DFT results

Formula; Space group; System; Method; Result
TiIr5; Cmmm; neutral Ti vacancy, 36-atom cell; r2SCAN meta-GGA; density of states within about 0.4 eV of the Fermi energy 0.831 states/eV per atom
La2AgCu; Pmc21; (110) surface, 3.7 Å film; DFT (PBEsol); work function Φ 3.50 eV
Mg2La3In; C2/m; Tl_In center, 1 in 4; r2SCAN meta-GGA; substitution energy E_sub 0.23 eV
lanthanum cuprate (La2CuO4); Cmce; Sr_La center, 1 in 8; r2SCAN meta-GGA; "lattice parameter a 5.310 Å; unit-cell parameter b 13.20 Å; lattice parameter c 5.352 Å; mean dopant–neighbour distance over the 8 closest atoms 2.685 Å; lattice volume change on a per-atom basis -1.563 %"
SnPt3S8; -; neutral Sn-on-Pt antisite (site 1 of 2) in a sheet, 36-atom cell; TASK; ionization energy 6.61 eV
TiAl2; Pmmn; (100) surface, 6.2 Å film; DFT (PBEsol); work function Φ 3.77 eV
FeCo3Ni2; P-1; -; MACE-MPA-0 (machine-learned potential); formation energy from the elements -0.01 eV/atom
In3GaS4; P2/m; Se_S center (site 1 of 4), 1 in 16; PET-MAD-S 1.6 (machine-learned potential); substitution energy E_sub 0.19 eV